{"formula": "S2Se2SnZr", "sg": "No. 8", "case": "1 + 1 superlattice", "xc": "r2SCAN+D3(BJ)", "average distance from S to its 3 nearest neighbors [Å]": 2.588, "average distance from Se to its 3 nearest neighbors [Å]": 2.705}
{"formula": "molybdenum sulfide selenide", "sg": "No. 6", "case": "1 + 1 superlattice", "xc": "PBE+D3(BJ)", "average distance from S to its 3 nearest neighbors [Å]": 2.402, "average distance from Se to its 3 nearest neighbors [Å]": 2.525}